Computed values

[r²SCAN] Ga5 Mn2 Ta1 in #139: absolute value of eQV_zz/h at the manganese nucleus = 42.7 MHz, highest zero-field quadrupole resonance frequency of the Mn nuclei = 12.8 MHz
[r²SCAN] Ba3 Ca1 O6 Rh1 in #167: absolute value of eQV_zz/h at the oxygen nucleus = 5.93 MHz, highest zero-field quadrupole resonance frequency of the O nuclei = 1.78 MHz
[r²SCAN] NiPd5Al2 in Pbam: absolute value of eQV_zz/h at the aluminum nucleus = 2.34 MHz, highest zero-field quadrupole resonance frequency of the Al nuclei = 0.698 MHz
[r²SCAN] As2 Mn4 Zr1 in #136: absolute value of eQV_zz/h at the manganese nucleus = 33.5 MHz, highest zero-field quadrupole resonance frequency of the Mn nuclei = 9.95 MHz, zz component of the As electric-field-gradient tensor in its principal axis system = 4.27 ×10²¹ V/m², EFG asymmetry parameter η at the As site = 0.10, absolute value of eQV_zz/h at the arsenic nucleus = 32.1 MHz, highest zero-field quadrupole resonance frequency of the As nuclei = 16.1 MHz